Calculated properties

formula  space group  measured  method  remark  result
P42/mnm TaO2(100)/Ia-3 Dy2O3(110)  -  -  r2SCAN+rVV10  -  shortest nearest-neighbor distance across the interface 1.86 angstrom; potential step due to the interface dipole 2.49 eV
AlAs1−xSbx (x = 0.0625)–InxGa1−xP (x = 0.4375) heterointerface (substrate: GaAs(001))  -  -  HSE06 with spin–orbit coupling  -  conduction band discontinuity ΔEc (positive if higher in the second layer) 0.102 eV; valence band discontinuity ΔEv (positive if higher in the first layer) 0.0746 eV; computed band gap of the first layer 1.78 eV; computed band gap of the second layer 1.95 eV
1L-ZrSe2/1L-MoSe2  -  -  r2SCAN+rVV10 with HSE06 band edges  this method failed a lab check: barrier for holes  valence band discontinuity ΔEv (positive if higher in the bottom layer) 0.334 eV
Fm-3m Pd(111) on C2/m HgCdO2(100)  -  -  r2SCAN+rVV10  -  shortest nearest-neighbor distance across the interface 2.09 angstrom; potential step due to the interface dipole 0.501 eV
R-3m RbSmSe2(0001) on R-3c Al2O3(0001), fit 2  -  -  r2SCAN+rVV10  -  work of separation (WoS) 0.449 J m⁻²; shortest nearest-neighbor distance across the interface 2.62 angstrom; potential step due to the interface dipole -2.35 eV
Pmn21 Ag3AsS4(010)/C2/c LuNbO4(22-1) heterojunction  -  -  r2SCAN+rVV10 with HSE06 band edges  -  valence band discontinuity ΔEv (positive if higher in the film) 2.06 eV; conduction band discontinuity ΔEc (positive if higher in the film) -1.55 eV
P63/mmc Ti(10-11) on Im-3m Nb(110), fit 2  -  -  r2SCAN+rVV10  -  work of separation (WoS) 4.30 J m⁻²; shortest nearest-neighbor distance across the interface 2.53 angstrom; contact potential across the interface -0.615 eV
I4/mmm TiAl3(101) on P42/mnm SnO2(100), fit 2  -  -  r2SCAN+rVV10  this method failed a lab check: work of separation  work of separation (WoS) 3.51 J m⁻²
C2/c Ta2O5(100) on P41212 SiO2(101)  -  the interface of SiO2 with Ta2O5: conduction band offset = 3.1 eV (in size, film)  r2SCAN+rVV10 with HSE06 band edges  -  valence band discontinuity ΔEv (positive if higher in the film) 0.332 eV; conduction band discontinuity ΔEc (positive if higher in the film) -2.54 eV
I-42d CuGaS2(110)/C2/c Y2SiO5(20-1) heterojunction  -  -  r2SCAN+rVV10 with HSE06 band edges  -  valence band discontinuity ΔEv (positive if higher in the film) 2.98 eV; conduction band discontinuity ΔEc (positive if higher in the film) -1.40 eV
interface between Rh and InP(110)  -  Rh on InP: Schottky barrier for holes = 0.82 eV ((100) face, p-type, in hydrogen atmosphere)  r2SCAN with HSE06 band edges  this method failed a lab check: a barrier's change between two contacts on one III–V crystal; this method failed a lab check: a barrier's change between two nitrides or other such compounds on Si or Ge  Schottky barrier height for electrons 0.358 eV; Schottky barrier height for holes 0.979 eV
Fm-3m CeO2(111)/P63mc GaN(0001)A heterojunction  -  -  r2SCAN+rVV10 with HSE06 band edges  -  valence band discontinuity ΔEv (positive if higher in the film) -0.745 eV; conduction band discontinuity ΔEc (positive if higher in the film) -0.467 eV
Fm-3m Cu(111) on Pna21 BeSiN2(100)  -  -  r2SCAN+rVV10 with HSE06 band edges  this method failed a lab check: a barrier's change between two metals on one substrate  Schottky barrier height for electrons 3.78 eV; Schottky barrier height for holes 2.72 eV
P4/mcc NbTe4(110)/R-3m YOF(0001)  -  -  r2SCAN+rVV10  -  shortest nearest-neighbor distance across the interface 3.15 angstrom; potential step due to the interface dipole -0.106 eV
I41/a BaWO4(001)/P-3m1 CaMg2Sb2(0001) heterojunction  -  -  r2SCAN+rVV10 with HSE06 band edges  -  valence band discontinuity ΔEv (positive if higher in the film) -4.86 eV; conduction band discontinuity ΔEc (positive if higher in the film) 0.182 eV
Pm-3m CsPbBr3(100)/Fd-3m Si(100), coincidence cell 2  -  -  r2SCAN+rVV10  -  shortest nearest-neighbor distance across the interface 2.32 angstrom; potential step due to the interface dipole 0.519 eV
Pm-3m CoAl(110)/Pm-3m K3OI(110)  -  -  r2SCAN+rVV10  this method failed a lab check: work of separation  work of separation (WoS) 0.503 J m⁻²
F-43m AlAs(111)B/R-3m Bi2Se3(0001) heterojunction, coincidence cell 2  -  -  r2SCAN+rVV10 with HSE06 band edges  -  valence band discontinuity ΔEv (positive if higher in the film) -0.618 eV; conduction band discontinuity ΔEc (positive if higher in the film) 1.14 eV
P-6m2 WC(10-10)/F-43m GaN(100)  -  -  r2SCAN+rVV10  -  shortest nearest-neighbor distance across the interface 1.39 angstrom; potential step due to the interface dipole -1.55 eV
P63/mmc Cd(10-10) on P-6m2 WC(10-10)  -  -  r2SCAN+rVV10  -  work of separation (WoS) 1.86 J m⁻²; shortest nearest-neighbor distance across the interface 2.31 angstrom; contact potential across the interface -1.39 eV
CaHg3 (10-10) surface  P63/mmc  -  DFT-r2SCAN  -  vacuum work function 3.8 eV
P4/nmm LaOF(100)/F-43m VFeSb(110) heterojunction  -  -  r2SCAN+rVV10 with HSE06 band edges  -  valence band discontinuity ΔEv (positive if higher in the film) -3.33 eV; conduction band discontinuity ΔEc (positive if higher in the film) 1.62 eV
I41/amd Sn(110)/P63/mmc Nb2AlC(0001), coincidence cell 2  -  -  r2SCAN+rVV10  -  work of separation (WoS) 3.25 J m⁻²; shortest nearest-neighbor distance across the interface 2.82 angstrom; contact potential across the interface -0.285 eV
tsumoite (bismuth monotelluride)  -  -  r2SCAN+rVV10  -  total magnetic moment per atom 0.0 μ_B/atom
I41md NbAs(001)/P63mc ZnO(11-20)  -  -  r2SCAN+rVV10  -  shortest nearest-neighbor distance across the interface 2.21 angstrom; potential step due to the interface dipole -0.385 eV
GaN–amorphous Al2Ba2O5 interface  -  -  r2SCAN with hybrid band edges  a learned potential made the glass  hole injection barrier 0.697 eV
Pbcn Rh2S3(100)/Fd-3m Si(100) heterojunction  -  -  r2SCAN+rVV10 with HSE06 band edges  -  valence band discontinuity ΔEv (positive if higher in the film) -0.182 eV; conduction band discontinuity ΔEc (positive if higher in the film) -0.152 eV
P-6m2 MoC(10-10) on P4mm BaTiO3(100)  -  -  r2SCAN+rVV10 with HSE06 band edges  this method failed a lab check: a barrier's change between two metals on one substrate  Schottky barrier height for electrons 1.28 eV; Schottky barrier height for holes 2.01 eV
HfPt on amorphous HfO2  -  -  DFT-r2SCAN  a learned potential made the glass; this method failed a lab check: effective work function on HfO₂  eWF 3.59 eV
Pnma SrY2O4(001) on Pmc21 ScAlN2(010) [wurtzite (10-10)]  -  -  r2SCAN+rVV10 with HSE06 band edges  -  valence band discontinuity ΔEv (positive if higher in the film) -2.38 eV; conduction band discontinuity ΔEc (positive if higher in the film) -1.29 eV
Fm-3m Au(111)/Pm-3m ZrRh3(111)  -  -  r2SCAN+rVV10  -  work of separation (WoS) 3.44 J m⁻²; shortest nearest-neighbor distance across the interface 2.85 angstrom; contact potential across the interface 0.923 eV
Fm-3m CaF2(110)/I-42d AgGaS2(110) heterojunction  -  -  r2SCAN+rVV10 with HSE06 band edges  -  valence band discontinuity ΔEv (positive if higher in the film) -4.19 eV; conduction band discontinuity ΔEc (positive if higher in the film) 3.04 eV